First-principles data

HSE06-D3(BJ)//r²SCAN+rVV10 run on hydroxylated α-cristobalite SiO₂(101) with 4.9 single silanols per nm², reaction Hf-O-H* + LaCp3 → Hf-O-La(C5H5)2* + CpH (next cycle's ligand exchange; following O-H* + HfCl4 → O-HfCl3* + HCl and then O-HfCl3* + H2O → O-HfCl2(OH)* + HCl and then O-HfCl2(OH)* + H2O → O-HfCl(OH)2* + HCl and then O-HfCl(OH)2* + H2O → O-Hf(OH)3* + HCl; the grafted Hf is bonded to one O and one OH of the surface), 1.63 nm² supercell (remark: r2SCAN+rVV10 missed its lab check on barriers) finished: activation barrier from the adsorbed state = 0.80 eV, relative energy of the transition state (zero = separated reactants) = -0.73 eV, energy barrier of the reverse surface reaction, from adsorbed products = 0.60 eV, ΔE‡_overall, largest rise from any state to a subsequent one, desorption step included = 1.16 eV